DFT results

Task: estimate the PBEsol on r²SCAN+rVV10 geometries result for a polar Pca2_1 Hf₀.₅Zr₀.₅O₂(001) slab between the Ti faces of two TiN(111) electrodes shorted together (film: 8 cation layers of ordered alloy, electrodes: rock-salt TiN strained to film, model: abrupt and single-domain, P reference: cubic fluorite, top interface: 1/2 O added per outermost cation, P direction: toward top) (remark: not checked against measurements; the reference film became distorted at an interface).
Answer: change in conduction band offset at the top electrode relative to the stoichiometric interface -0.05 eV

Task: estimate the r²SCAN-D4/SMD//B3LYP-D4 result for the oxidation of the Si-H bond in the SiGe cluster model Si(GeH₃)₂F-H by aqueous peracetic acid (stepwise oxidation mechanism, 3 additional explicit waters, etchant concentration 1 mol/L) (remark: this method missed its lab check; the change with temperature is unreliable).
Answer: common logarithm of the transition-state theory (TST) rate per bond per second in 1 molar etchant at 80 °C 4.6

Q: What does ωB97M(2) with measured sublimation enthalpies and rev-vdW-DF2's formation energy of the solid give for the reaction Cu(hfac)(vtms)(g) + 3 Al(CH3CH(CH2)CH3)3(g) → CuAl2(s) + Al(CH3CH(CH2)CH3)2(hfac)(g) + vtms(g) + 7/2 CH3CH(CH3)CH3(g) + 7/2 CH3C(CH2)CH3(g) (hfac: hexafluoroacetylacetonate, vtms: vinyltrimethylsilane, SiC5H12) (remark: the same calculation in ωB97M-V missed its lab check)?
A: The heat of reaction at 298 K (ΔH) is -1.92 eV.

Task: estimate the a mean-field microkinetic model on r²SCAN+rVV10//rev-vdW-DF2 (worse than guessing on published processes) result for thermal ALD of Ru on Ru(101̄5) from alternating pulses of (EtCp)2Ru and O₃ (doses: 10 Pa for 2 s then 100 Pa for 10 s, with 5 s purges) (remark: this model missed its lab check; every site acts as a step edge in the model; the precursor already loosens a ligand as it lands; the model has no sink for the precursor's carbon, so any that stays limits growth; saturation is unsure, as dense layers rebuild the surface; no growth of Ru, with solid RuO2 favoured; that may be false, as this functional puts deposition too far uphill).
Answer: net Ru GPC at 100 °C 0.00 atoms/nm²

Task: estimate the transition-state theory on optB88-vdW//r²SCAN+rVV10 result for MoO2Cl2 adsorbed on a full inhibitor layer of butanoic acid (bound by nPrCOOH → C4H7O* + O* + ½ H2; 3.9 per nm²), less one molecule per cell, on clean Mo(110) (1.54 nm² supercell, gas pressure 10 Pa) (remark: not checked against measurements; with estimated vibrations).
Answer: log10(equilibrium coverage) of the molecularly adsorbed species at 400 °C, as a fraction of sites and with reactions neglected 0.0

Task: estimate the transition-state theory on HSE06-D3(BJ)//r²SCAN+rVV10 result for the reaction SiH2Cl2(g) → SiHCl2* + H* (dissociative adsorption) at the two atoms of one dimer (bare Si and bare Si) on clean Si(001)-(2×1) with one Ga substituted at the closest like top-layer site that is not bonded to the reaction site (slab model with a 2.36 nm² lateral cell) (remark: r2SCAN+rVV10 missed its lab check on barriers).
Answer: log10 r (r in s⁻¹ per free site), from the gas phase at 1 Torr and 400 °C 3.6, log10 r (r in s⁻¹ per free site), from the gas phase at 1 Torr and 600 °C 3.1, log10 r (r in s⁻¹ per free site), from the gas phase at 1 Torr and 800 °C 2.8, log10 r (r in s⁻¹ per free site), from the gas phase at 1 Torr and 1000 °C 2.7, log10 of the surface reaction rate constant in s⁻¹, starting from the adsorbed state, at 400 °C 9.0 and log10 of the surface reaction rate constant in s⁻¹, starting from the adsorbed state, at 600 °C 9.6

Q: What does DFT-LDA give for Ruddlesden-Popper Ba2TiO4 ((001) film at 0% biaxial strain, space group I4/mmm, the ideal Ruddlesden-Popper cell's axes a ≤ b) (remark: not checked against measurements; functionals disagree on whether it's polar)?
A: The P_ionic from formal oxidation states is 0.0 μC cm⁻².

Q: What does r²SCAN+rVV10 give for an antiparallel bilayer of PtS2 midway between AbC AcB and AbC BaC stacking (sites lettered from the bottom, anions in capitals, doped by two symmetric gates, carriers at 300 K, atoms held fixed) (remark: not checked against measurements)?
A: The electronic free energy relative to AbC AcB stacking with 3×10¹³ electrons per cm² is 21.80 meV per unit cell.

Q: What does ωB97M-V//r²SCAN+rVV10 give for an inhibitor layer of trimethoxy(phenyl)silane (bound by SiPh(OMe)3 + H* → SiC8H11O2* + CH4O) on amorphous SiO2 with 4.1 OH per nm² (1.45 nm² cell) (remark: r2SCAN+rVV10 missed its lab check on layers' densities and losses; one patch of a glass that a learned potential made; the slab has a lower form; this layer may not form)?
A: The coverage at saturation, defined by site exhaustion or by further molecules gaining over 0.5 eV less than the first is 2.1 molecules per nm².

Q: What does rev-vdW-DF2 on r²SCAN+rVV10 geometries give for one Sr atom on freestanding single-layer graphene hosting a DV(555-777) defect (remark: the same calculation in r2SCAN+rVV10 missed its lab check)?
A: The E_b at the lowest-energy site, relative to the free atom (positive = bound) is 2.79 eV, the energy at the penetration transition state, referenced to the free atom is 6.68 eV, the energy of the lowest-energy site referenced to the adatom on the pristine sheet is -1.86 eV and the relative energy of the pass-through transition state (zero: adatom on pristine sheet) is 7.61 eV.

Task: estimate the r²SCAN+rVV10 result for the band of the Si-H stretch of SiH3 bonded to Ge (2 modes per cell) at the reacting site after the step Si2H6(g) → SiH3* + SiH3* (at two bonded surface atoms (bare Ge and bare Ge)) on otherwise hydrogen-terminated Si(110) surface (computational cell 1.3 nm² in area) (remark: not checked against measurements; this method's intensities are noisy on Si and Ge, and weak ones by twofold or more; the product may have lower forms).
Answer: surface-normal component of the infrared intensity per cell 0.3 km/mol

Task: estimate the a collision-limit estimate on CCSD(T)//PBE0-D3(BJ) result for the gas-phase reaction ZnMe(NEt2) → ZnMe + NEt2 (remark: not checked against measurements).
Answer: upper limit of log10 k∞ (k∞ in s⁻¹) at 200 °C -16.9, upper limit of log10 k∞ (k∞ in s⁻¹) at 300 °C -10.7 and upper limit of log10 k∞ (k∞ in s⁻¹) at 400 °C -6.3

Q: What does r²SCAN+rVV10//rev-vdW-DF2 give for Ta(N(CH3)2)2(NH) adsorbed on N-terminated ε-TaN(10-11) (remark: the same calculation in rev-vdW-DF2 missed its lab check)?
A: The formation energy w.r.t. Ta(s) + CH₄(g) + NH₃(g) + H₂(g) is -0.86 eV.

Task: estimate the r²SCAN ΔSCF result for a hydroxyl's O at interstitial H (charge +1) in amorphous indium gallium zinc oxide with an atomic ratio of In:Ga:Zn = 1:2:1 (remark: a learned potential made the glass; some sites include a lasting rearrangement of the glass).
Answer: 1σ scatter in ΔE_B(O 1s) over 15 sites 0.46 eV

Q: What does HSE06 (partly with r²SCAN force constants) + T-matrix and Boltzmann transport give for interstitial Si in cubic diamond (C) (defect charge -1, spin moment 1 μ_B, 1×10²⁰ defects per cm³, phonon-electron scattering not included) (remark: the same calculation in r2SCAN missed its lab check on dopants that give free carriers; leaves out scattering by the defect's spin or reorientation; from a small supercell, whose images affect the defect strongly)?
A: The mode-averaged phonon-defect scattering rate at ν = 4 THz is 1.1 ns⁻¹, the mode-averaged phonon-defect scattering rate at ν = 6 THz is 13 ns⁻¹, the mode-averaged phonon-defect scattering rate at ν = 8 THz is 220 ns⁻¹, the mode-averaged phonon-defect scattering rate at ν = 12 THz is 180 ns⁻¹, the mode-averaged phonon-defect scattering rate at ν = 16 THz is 220 ns⁻¹ and the mode-averaged phonon-defect scattering rate at ν = 24 THz is 140 ns⁻¹.

Task: estimate the transition-state theory on rev-vdW-DF2//r²SCAN+rVV10 result for isopropoxodimethylaluminium adsorbed on a full inhibitor layer of aniline (bound by aniline → C6H6N* + ½ H2; 2.0 per nm²) on clean W(110) (1.48 nm² of surface per supercell) (remark: not checked against measurements; with estimated vibrations).
Answer: Arrhenius desorption activation energy of the intact molecule at 250 °C 1.40 eV, log10 of the rate constant for non-dissociative desorption in s⁻¹ at 150 °C 3.1, log10 of the rate constant for non-dissociative desorption in s⁻¹ at 250 °C 6.4 and log10 of the rate constant for non-dissociative desorption in s⁻¹ at 350 °C 8.5